Calculated properties

r²SCAN gives EuTiN2 [No. 59] an imaginary part of the dielectric constant due to interband transitions at 0.5 eV of 20, an imaginary part of the dielectric constant due to interband transitions at 0.75 eV of 13, an imaginary part of the dielectric constant due to interband transitions at 1 eV of 8.7, an imaginary part of the dielectric constant due to interband transitions at 1.25 eV of 5.5, an imaginary part of the dielectric constant due to interband transitions at 1.5 eV of 3.7 and an imaginary part of the dielectric constant due to interband transitions at 2 eV of 3.0.
r²SCAN gives LaZn2As2 [P-3m1] an imaginary part of the dielectric constant due to interband transitions at 0.5 eV of 6.8, an imaginary part of the dielectric constant due to interband transitions at 0.75 eV of 6.4, an imaginary part of the dielectric constant due to interband transitions at 1 eV of 16, an imaginary part of the dielectric constant due to interband transitions at 1.25 eV of 9.1, an imaginary part of the dielectric constant due to interband transitions at 1.5 eV of 6.5 and an imaginary part of the dielectric constant due to interband transitions at 2 eV of 11.
r²SCAN+rVV10 predicts that ordered LaTe0.25S0.75 [No. 194] has an imaginary part of the dielectric constant due to interband transitions at 0.5 eV of 80, an imaginary part of the dielectric constant due to interband transitions at 0.75 eV of 33, an imaginary part of the dielectric constant due to interband transitions at 1 eV of 31, an imaginary part of the dielectric constant due to interband transitions at 1.25 eV of 14, an imaginary part of the dielectric constant due to interband transitions at 1.5 eV of 4.8 and an imaginary part of the dielectric constant due to interband transitions at 2 eV of 2.1.
r²SCAN gives FePt2Cu [No. 139] an imaginary part of the dielectric constant due to interband transitions at 0.5 eV of 15, an imaginary part of the dielectric constant due to interband transitions at 0.75 eV of 15, an imaginary part of the dielectric constant due to interband transitions at 1 eV of 28, an imaginary part of the dielectric constant due to interband transitions at 1.25 eV of 29, an imaginary part of the dielectric constant due to interband transitions at 1.5 eV of 27 and an imaginary part of the dielectric constant due to interband transitions at 2 eV of 34.
r²SCAN gives Y2Ru2Si2C [C2/m] an imaginary part of the dielectric constant due to interband transitions at 0.5 eV of 26, an imaginary part of the dielectric constant due to interband transitions at 0.75 eV of 32, an imaginary part of the dielectric constant due to interband transitions at 1 eV of 32, an imaginary part of the dielectric constant due to interband transitions at 1.25 eV of 25, an imaginary part of the dielectric constant due to interband transitions at 1.5 eV of 19 and an imaginary part of the dielectric constant due to interband transitions at 2 eV of 15.
r²SCAN predicts that BiRh3O6 [No. 65] has an imaginary part of the dielectric constant due to interband transitions at 3 eV of 9.8 and an imaginary part of the dielectric constant due to interband transitions at 5 eV of 6.7.
r²SCAN gives HfTaFe [No. 107] an imaginary part of the dielectric constant due to interband transitions at 3 eV of 20 and an imaginary part of the dielectric constant due to interband transitions at 5 eV of 10.
r²SCAN predicts that Pt2ZrIn [Fm-3m] has an imaginary part of the dielectric constant due to interband transitions at 3 eV of 11 and an imaginary part of the dielectric constant due to interband transitions at 5 eV of 13.
r²SCAN gives Cu6AuSi [No. 187] an imaginary part of the dielectric constant due to interband transitions at 3 eV of 10 and an imaginary part of the dielectric constant due to interband transitions at 5 eV of 6.7.
r²SCAN gives Mg2Ru5SiP2 [No. 127] an imaginary part of the dielectric constant due to interband transitions at 3 eV of 12 and an imaginary part of the dielectric constant due to interband transitions at 5 eV of 8.6.
r²SCAN gives Ni5PdZn6 [No. 65] an imaginary part of the dielectric constant due to interband transitions at 3 eV of 8.3 and an imaginary part of the dielectric constant due to interband transitions at 5 eV of 7.2.
r²SCAN gives Ni4Rh [No. 87] an imaginary part of the dielectric constant due to interband transitions at 3 eV of 12 and an imaginary part of the dielectric constant due to interband transitions at 5 eV of 4.3.
r²SCAN predicts that YSc2S2 [No. 166] has an imaginary part of the dielectric constant due to interband transitions at 3 eV of 5.7 and an imaginary part of the dielectric constant due to interband transitions at 5 eV of 4.6.
r²SCAN predicts that TiV2C2 [Immm] has an imaginary part of the dielectric constant due to interband transitions at 0.5 eV of 42, an imaginary part of the dielectric constant due to interband transitions at 0.75 eV of 34, an imaginary part of the dielectric constant due to interband transitions at 1 eV of 30, an imaginary part of the dielectric constant due to interband transitions at 1.25 eV of 26, an imaginary part of the dielectric constant due to interband transitions at 1.5 eV of 23 and an imaginary part of the dielectric constant due to interband transitions at 2 eV of 22.
r²SCAN+rVV10 predicts that Ba3Ge2Sb2 [No. 71] has an imaginary part of the dielectric constant due to interband transitions at 0.5 eV of 15, an imaginary part of the dielectric constant due to interband transitions at 0.75 eV of 17, an imaginary part of the dielectric constant due to interband transitions at 1 eV of 17, an imaginary part of the dielectric constant due to interband transitions at 1.25 eV of 13, an imaginary part of the dielectric constant due to interband transitions at 1.5 eV of 11 and an imaginary part of the dielectric constant due to interband transitions at 2 eV of 7.2.
r²SCAN gives V5Ga4 [I4/mmm] an imaginary part of the dielectric constant due to interband transitions at 3 eV of 23 and an imaginary part of the dielectric constant due to interband transitions at 5 eV of 10.
r²SCAN predicts that Ni3Te2 [No. 155] has an imaginary part of the dielectric constant due to interband transitions at 3 eV of 6.4 and an imaginary part of the dielectric constant due to interband transitions at 5 eV of 7.4.
r²SCAN gives La2IrPdAs2O2 [No. 115] an imaginary part of the dielectric constant due to interband transitions at 3 eV of 8.3 and an imaginary part of the dielectric constant due to interband transitions at 5 eV of 5.8.
r²SCAN+rVV10 gives La2GeBi [No. 63] an imaginary part of the dielectric constant due to interband transitions at 0.5 eV of 20, an imaginary part of the dielectric constant due to interband transitions at 0.75 eV of 18, an imaginary part of the dielectric constant due to interband transitions at 1 eV of 16, an imaginary part of the dielectric constant due to interband transitions at 1.25 eV of 11, an imaginary part of the dielectric constant due to interband transitions at 1.5 eV of 12 and an imaginary part of the dielectric constant due to interband transitions at 2 eV of 14.
r²SCAN gives Sr2PtAu3Ga4 [No. 115] an imaginary part of the dielectric constant due to interband transitions at 3 eV of 5.8 and an imaginary part of the dielectric constant due to interband transitions at 5 eV of 5.9.
r²SCAN predicts that Sc2CrCo3 [No. 194] has an imaginary part of the dielectric constant due to interband transitions at 3 eV of 15 and an imaginary part of the dielectric constant due to interband transitions at 5 eV of 7.8.
r²SCAN gives La3Ni7B2 [R-3m] an imaginary part of the dielectric constant due to interband transitions at 0.5 eV of 44, an imaginary part of the dielectric constant due to interband transitions at 0.75 eV of 36, an imaginary part of the dielectric constant due to interband transitions at 1 eV of 40, an imaginary part of the dielectric constant due to interband transitions at 1.25 eV of 35, an imaginary part of the dielectric constant due to interband transitions at 1.5 eV of 29 and an imaginary part of the dielectric constant due to interband transitions at 2 eV of 22.
r²SCAN predicts that MgZrNiRh [No. 216] has an imaginary part of the dielectric constant due to interband transitions at 0.5 eV of 81, an imaginary part of the dielectric constant due to interband transitions at 0.75 eV of 35, an imaginary part of the dielectric constant due to interband transitions at 1 eV of 14, an imaginary part of the dielectric constant due to interband transitions at 1.25 eV of 13, an imaginary part of the dielectric constant due to interband transitions at 1.5 eV of 8.3 and an imaginary part of the dielectric constant due to interband transitions at 2 eV of 13.
r²SCAN gives NbNiP2 [No. 194] an imaginary part of the dielectric constant due to interband transitions at 3 eV of 11 and an imaginary part of the dielectric constant due to interband transitions at 5 eV of 13.
r²SCAN gives LaMg4Pd [No. 51] an imaginary part of the dielectric constant due to interband transitions at 0.5 eV of 76, an imaginary part of the dielectric constant due to interband transitions at 0.75 eV of 46, an imaginary part of the dielectric constant due to interband transitions at 1 eV of 41, an imaginary part of the dielectric constant due to interband transitions at 1.25 eV of 33, an imaginary part of the dielectric constant due to interband transitions at 1.5 eV of 25 and an imaginary part of the dielectric constant due to interband transitions at 2 eV of 16.
r²SCAN predicts that Sc4CuZn2Al [No. 166] has an imaginary part of the dielectric constant due to interband transitions at 0.5 eV of 32, an imaginary part of the dielectric constant due to interband transitions at 0.75 eV of 11, an imaginary part of the dielectric constant due to interband transitions at 1 eV of 9.2, an imaginary part of the dielectric constant due to interband transitions at 1.25 eV of 16, an imaginary part of the dielectric constant due to interband transitions at 1.5 eV of 20 and an imaginary part of the dielectric constant due to interband transitions at 2 eV of 18.
r²SCAN gives V7Ge [No. 200] an imaginary part of the dielectric constant due to interband transitions at 3 eV of 23 and an imaginary part of the dielectric constant due to interband transitions at 5 eV of 11.
r²SCAN predicts that ScIrAl [P-62m] has an imaginary part of the dielectric constant due to interband transitions at 3 eV of 18 and an imaginary part of the dielectric constant due to interband transitions at 5 eV of 8.1.
r²SCAN predicts that ZrCuAu [No. 187] has an imaginary part of the dielectric constant due to interband transitions at 0.5 eV of 50, an imaginary part of the dielectric constant due to interband transitions at 0.75 eV of 44, an imaginary part of the dielectric constant due to interband transitions at 1 eV of 36, an imaginary part of the dielectric constant due to interband transitions at 1.25 eV of 46, an imaginary part of the dielectric constant due to interband transitions at 1.5 eV of 33 and an imaginary part of the dielectric constant due to interband transitions at 2 eV of 22.
r²SCAN gives Y2RhAuGa4 [No. 38] an imaginary part of the dielectric constant due to interband transitions at 0.5 eV of 44, an imaginary part of the dielectric constant due to interband transitions at 0.75 eV of 26, an imaginary part of the dielectric constant due to interband transitions at 1 eV of 23, an imaginary part of the dielectric constant due to interband transitions at 1.25 eV of 26, an imaginary part of the dielectric constant due to interband transitions at 1.5 eV of 25 and an imaginary part of the dielectric constant due to interband transitions at 2 eV of 21.
r²SCAN gives CaSc4Pt5 [No. 123] an imaginary part of the dielectric constant due to interband transitions at 0.5 eV of 51, an imaginary part of the dielectric constant due to interband transitions at 0.75 eV of 43, an imaginary part of the dielectric constant due to interband transitions at 1 eV of 24, an imaginary part of the dielectric constant due to interband transitions at 1.25 eV of 19, an imaginary part of the dielectric constant due to interband transitions at 1.5 eV of 11 and an imaginary part of the dielectric constant due to interband transitions at 2 eV of 8.1.
r²SCAN predicts that PtAgZn6 [No. 187] has an imaginary part of the dielectric constant due to interband transitions at 0.5 eV of 106, an imaginary part of the dielectric constant due to interband transitions at 0.75 eV of 36, an imaginary part of the dielectric constant due to interband transitions at 1 eV of 18, an imaginary part of the dielectric constant due to interband transitions at 1.25 eV of 11, an imaginary part of the dielectric constant due to interband transitions at 1.5 eV of 8.3 and an imaginary part of the dielectric constant due to interband transitions at 2 eV of 5.1.